Formula & Space group & System & Functional & Remark & Result \\
\hline
beta-Ga2O3 & C2/m, no. 12 & pair made of a lithium interstitial and a zinc atom occupying a gallium lattice site, charge +1, spin 1/2, on the Ga site with 4 O at a mean 1.84 Å, about C1 symmetry, nucleus: Li with 4 O at 1.74 to 2.12 Å, 1 Ga at 2.27 Å and 1 Zn at 2.27 Å, part of the defect, 3.55 Å from the atom with the most spin & r2SCAN on HSE06 geometries & - & ⁷Li isotropic hyperfine coupling constant -0.17 MHz; dipolar HFCC A_dip of ⁷Li (A∥ = A_iso + 2A_dip) 0.43 MHz; CQ(⁷Li) -0.32 MHz; Voronoi spin population of the atom 0.000 electrons \\
unmodified Cu2O (111) surface & - & ordered monolayer of the amine C10H6F17N (R-NH2 → RNH2*, R = 1H,1H,2H,2H-perfluorodecyl) & r2SCAN+rVV10 on rev-vdW-DF2 geometries & not checked against measurements; a non-stoichiometric surface may be more stable; a small difference, which magnifies errors; at one density or more, includes a rearrangement of the surface; at one density or more, the reference surface relaxed to a lower form & differential reaction energy per molecule from 1.61 to 2.15 molecules/nm² (negative = favorable) -1.9 eV \\
reaction Rh(Me-amd)(CO)2* + O* → Rh(CO)2* + CH3NC(CH3)(O)NCH3* on Rh(111) precovered with 10.2 O per nm² & - & 1.57 nm² cell, Me-amd: N,N'-dimethylacetamidinate & harmonic transition-state theory on optB88-vdW//rev-vdW-DF2 & the same calculation in rev-vdW-DF2 missed its lab check on clean surfaces' barriers; the barrier may be too high, as the path starts above the reactants' lowest state; DFT didn't follow the whole path; may be too fast, as any rise to the separated fragments isn't counted & common logarithm of the rate constant of the forward reaction in s⁻¹ per site, at 200 °C and unit coverages -35.4; common logarithm of the rate constant of the forward reaction in s⁻¹ per site, at 300 °C and unit coverages -26.9; common logarithm of the rate constant of the forward reaction in s⁻¹ per site, at 400 °C and unit coverages -20.9 \\
diffusion of the pair of substitutional Ta and a vacancy on Al sites in bulk θ-CuAl2 & - & - & RPBE & not checked against measurements & migration energy barrier 1.35 eV \\